First-principles data

1. aragonite (calcium carbonate), O self-interstitial, growth conditions giving the lowest defect formation energy: r2SCAN with HSE06 band edges formation energy E_f of the defect with charge +1 for a Fermi level at the top of the valence band 2.27 eV, formation energy E_f of the defect with charge 0 for a Fermi level at the top of the valence band 3.15 eV, formation energy E_f of the defect with charge -1 for a Fermi level at the top of the valence band 6.43 eV, formation energy E_f of the defect with charge -2 for a Fermi level at the top of the valence band 9.43 eV
2. cubic Sc4C3 [#220], Co-for-Sc substitution, growth conditions giving the lowest defect formation energy: r2SCAN with HSE06 band edges (remark: further charges may be stable) formation energy E_f of the defect with charge +1 for a Fermi level at the top of the valence band 2.34 eV, formation energy E_f of the defect with charge 0 for a Fermi level at the top of the valence band 2.19 eV, formation energy E_f of the defect with charge -1 for a Fermi level at the top of the valence band 2.28 eV, formation energy E_f of the defect with charge -2 for a Fermi level at the top of the valence band 2.64 eV
3. trigonal RbNaZn2P2 [#164], Pm-for-Na substitution, growth conditions giving the lowest defect formation energy: r2SCAN with HSE06 band edges (remark: further charges may be stable) formation energy E_f of the defect with charge +2 for a Fermi level at the top of the valence band -0.46 eV
4. wurtzite-derived Mg2PN3, Mg vacancy, growth conditions giving the lowest defect formation energy: r2SCAN with HSE06 band edges (remark: further charges may be stable) formation energy E_f of the defect with charge -1 for a Fermi level at the top of the valence band 4.96 eV, formation energy E_f of the defect with charge -2 for a Fermi level at the top of the valence band 6.58 eV
5. monoclinic Ag2HgSnSe3S [#8], S vacancy, growth conditions giving the lowest defect formation energy: r2SCAN+rVV10 with HSE06 band edges (remark: further charges may be stable) formation energy E_f of the defect with charge +2 for a Fermi level at the top of the valence band 1.02 eV, formation energy E_f of the defect with charge 0 for a Fermi level at the top of the valence band 1.32 eV
6. orthorhombic Ba2CaPd3O6 [#69], La-for-Ca substitution, growth conditions giving the lowest defect formation energy: r2SCAN with HSE06 band edges (remark: further charges may be stable) formation energy E_f of the defect with charge +1 for a Fermi level at the top of the valence band -0.43 eV, formation energy E_f of the defect with charge 0 for a Fermi level at the top of the valence band 1.53 eV
7. orthorhombic SiSe2 [Ibam], As on Si's site, in the growth that favours it most: r2SCAN+rVV10 with HSE06 band edges formation energy E_f of the defect with charge +1 for a Fermi level at the top of the valence band 0.28 eV, formation energy E_f of the defect with charge 0 for a Fermi level at the top of the valence band 0.98 eV, formation energy E_f of the defect with charge -1 for a Fermi level at the top of the valence band 2.46 eV
8. monoclinic Mg2NbN3 [#15], W-for-Nb substitution, growth conditions giving the lowest defect formation energy: r2SCAN with HSE06 band edges (remark: further charges may be stable) formation energy E_f of the defect with charge +1 for a Fermi level at the top of the valence band -1.28 eV
9. Cs2TeI6 [Fm-3m], Te vacancy, in equilibrium with the phases into which the crystal would decompose: r2SCAN+rVV10 with HSE06 band edges formation energy E_f of the defect with charge -2 for a Fermi level at the top of the valence band 5.35 eV, formation energy E_f of the defect with charge -3 for a Fermi level at the top of the valence band 7.46 eV, formation energy E_f of the defect with charge -4 for a Fermi level at the top of the valence band 9.54 eV
10. alpha-lead(II) oxide [#129], O vacancy, growth conditions giving the lowest defect formation energy: r2SCAN+rVV10 with HSE06 band edges (remark: further charges may be stable) formation energy E_f of the defect with charge +2 for a Fermi level at the top of the valence band -1.52 eV, formation energy E_f of the defect with charge +1 for a Fermi level at the top of the valence band -0.13 eV, formation energy E_f of the defect with charge 0 for a Fermi level at the top of the valence band 1.18 eV
11. Sr2CaP2 [Ibam], S on P's site, in the growth that favours it most: r2SCAN+rVV10 with HSE06 band edges (remark: further charges may be stable) formation energy E_f of the defect with charge +1 for a Fermi level at the top of the valence band -0.44 eV
12. Gd2S3-type yttrium oxide, S-for-O substitution, growth environment most conducive to this defect, lattice site 4c (0.03, 0.25, 0.39): r2SCAN with HSE06 band edges (remark: further charges may be stable) formation energy E_f of the defect with charge +4 for a Fermi level at the top of the valence band -2.02 eV, formation energy E_f of the defect with charge +3 for a Fermi level at the top of the valence band -0.32 eV, formation energy E_f of the defect with charge +2 for a Fermi level at the top of the valence band 0.21 eV, formation energy E_f of the defect with charge 0 for a Fermi level at the top of the valence band 2.88 eV
13. tetragonal YAgTe2 [#113], H interstitial, growth conditions giving the lowest defect formation energy: r2SCAN+rVV10 with HSE06 band edges formation energy E_f of the defect with charge +1 for a Fermi level at the top of the valence band 1.32 eV, formation energy E_f of the defect with charge 0 for a Fermi level at the top of the valence band 2.09 eV, formation energy E_f of the defect with charge -1 for a Fermi level at the top of the valence band 2.64 eV
14. cubic sodium sulfide, S self-interstitial, growth conditions giving the lowest defect formation energy: r2SCAN with HSE06 band edges (remark: further charges may be stable) formation energy E_f of the defect with charge +3 for a Fermi level at the top of the valence band 1.05 eV, formation energy E_f of the defect with charge +2 for a Fermi level at the top of the valence band 0.44 eV, formation energy E_f of the defect with charge +1 for a Fermi level at the top of the valence band 0.56 eV, formation energy E_f of the defect with charge 0 for a Fermi level at the top of the valence band 1.04 eV, formation energy E_f of the defect with charge -1 for a Fermi level at the top of the valence band 3.88 eV, formation energy E_f of the defect with charge -2 for a Fermi level at the top of the valence band 6.59 eV
15. rhombohedral Ag3VSe3S [#160], Ag vacancy, growth conditions giving the lowest defect formation energy: r2SCAN+rVV10 with HSE06 band edges formation energy E_f of the defect with charge 0 for a Fermi level at the top of the valence band 0.55 eV, formation energy E_f of the defect with charge -1 for a Fermi level at the top of the valence band 0.75 eV
16. monoclinic SrAuScTe3 [#11], Te vacancy, 2e site at (0.71, 0.25, 0.46), most favorable growth conditions for the defect: r2SCAN+rVV10 with HSE06 band edges (remark: further charges may be stable) formation energy E_f of the defect with charge +2 for a Fermi level at the top of the valence band 2.12 eV, formation energy E_f of the defect with charge 0 for a Fermi level at the top of the valence band 1.33 eV